DFT results

1. trigonal niobium subcarbide (Nb$_{2}$C) [P$\bar{3}$m1], dilute-limit Ru incorporation: r2SCAN heat of solution of ruthenium on the niobium sublattice 1.00 eV, solution energy of Ru on the Nb site at saturation 1.37 eV, relaxation volume of Ru on the Nb site -4.3 Å3